Within optB88-vdW, LiAg2Al (Fm-3m, #225) is found to have a bulk modulus B of 75 GPa.
Within MACE-MPA-0 (machine-learned potential), InScO3 (R3c, #161) is found to have a bulk modulus B of 162 GPa.
In3PAs2 (Imm2) was studied in GFN1-xTB (tight binding), where its bulk modulus B equals 57 GPa.
Within MACE-MPA-0 (machine-learned potential), Al4GeO8 (C2/m, #12) is found to have a bulk modulus B of 169 GPa.
Sn3CGe2 (P3m1) was studied in PBEsol, where its bulk modulus B equals 64 GPa.
Os6Al2C (P4/mmm, #123) was studied in MACE-MPA-0 (machine-learned potential), where its bulk modulus B equals 284 GPa.
Al4Ga3Sb5As2 (R3m) was studied in PET-OMat-S (machine-learned potential), where its bulk modulus B equals 50 GPa.
CsCl-type ZrRu was studied in vdW-DF-cx, where its bulk modulus B equals 198 GPa.
LaSmCuO4 (I4mm) was studied in MACE-MPA-0 (machine-learned potential), where its bulk modulus B equals 130 GPa.
GaAl5N6 (P31m) was studied in PBE, where its bulk modulus B equals 191 GPa.
CrW3CN3 (P3m1) was studied in PET-OMat-S (machine-learned potential), where its bulk modulus B equals 341 GPa.
Within PET-MAD-S 1.6 (machine-learned potential), W2BSi (P-6m2) is found to have a bulk modulus B of 242 GPa.
Within PET-MAD-S 1.6 (machine-learned potential), CuSn4 (Ccce) (remark: doubtful) is found to have a bulk modulus B of 58 GPa.
In experiments on Ge (Fd-3m), the bulk modulus is 77 GPa (298 K). Within PET-MAD-S 1.6 (machine-learned potential), diamond-cubic germanium is found to have a bulk modulus B of 60 GPa.
As measured, LaB6 (Pm-3m) has a bulk modulus of 163.2 GPa (single crystal, 300 K, derived from measured elastic constants, sound velocity). Within r²SCAN, LaB6 (Pm-3m) is found to have a bulk modulus B of 181 GPa.
Ga3Al3PAs5 (P3m1) was studied in GFN1-xTB (tight binding), where its bulk modulus B equals 59 GPa.
As measured, Cd0.5Mn0.5Te (alloy, zincblende, F-43m) has a bulk modulus of 40 GPa (ultrasonic). Within SevenNet-l3i5 (machine-learned potential), CdMnTe2 (I-42d, #122) (remark: not the ground state) is found to have a bulk modulus B of 40 GPa.
CaZnTi2O6 (P4/mmm, #123) was studied in rigid-ion Morse (force field), where its bulk modulus B equals 171 GPa.
NiCuAl4 (P4/mmm, #123) was studied in MACE-MPA-0 (machine-learned potential), where its bulk modulus B equals 104 GPa.
Within PET-MAD-S 1.6 (machine-learned potential), SrBiO2Cl (Cmcm, #63) is found to have a bulk modulus B of 45 GPa.
Within MACE-MPA-0 (machine-learned potential), NaLuZr2O6 (Fm-3m, #225) is found to have a bulk modulus B of 167 GPa.
Cs2Ag2TiTe4 (P42/mcm, #132) was studied in PBEsol, where its bulk modulus B equals 22 GPa.
ordered MgS0.8Se0.2 (R3m, #160) was studied in MACE-MPA-0 (machine-learned potential), where its bulk modulus B equals 54 GPa.
ordered In0.4Ga0.6P (R3m, #160) was studied in GFN1-xTB (tight binding), where its bulk modulus B equals 71 GPa.
Within PET-OMAD-S (machine-learned potential), chalcopyrite ZnGeSb2 is found to have a bulk modulus B of 49 GPa.
Ti3InN4 (Pm-3m) was studied in PBE, where its bulk modulus B equals 237 GPa.
Cd6S4TeSe (R3, #146) was studied in MACE-MPA-0 (machine-learned potential), where its bulk modulus B equals 44 GPa.
yttrium monophosphide (Fm-3m, #225) was studied in PBEsol, where its bulk modulus B equals 92 GPa.
Experimentally, Ru (P63/mmc) at ambient pressure has a bulk modulus of 327.1 GPa. Within GFN1-xTB (tight binding), hcp ruthenium metal (at 4 GPa) is found to have a bulk modulus B of 239 GPa.
Experiment gives ScAlO3 (orthorhombic perovskite, Pnma) a bulk modulus of 232 GPa (298 K). Within rigid-ion Morse (force field), ScAlO3 (R3) (R3 order with 50% unlike pairs) is found to have a bulk modulus B of 236 GPa.
Within EAM (force field), NiMo (Pm-3m) (remark: doubtful: the cell is unstable against strain in DFT) is found to have a bulk modulus B of 186 GPa.
ordered Sn0.5Si0.5O2 (R-3m, #166) was studied in MACE-MPA-0 (machine-learned potential), where its bulk modulus B equals 91 GPa.